{"formula": "Ti2Sn", "sg": "I4/mmm", "xc": "r2SCAN meta-GGA", "formation enthalpy [eV atom⁻¹]": -0.34}
{"formula": "Ba2HfPtO6", "sg": "Fm-3m", "xc": "MACE-MPA-0 (machine-learned potential)", "formation enthalpy [eV atom⁻¹]": -2.58}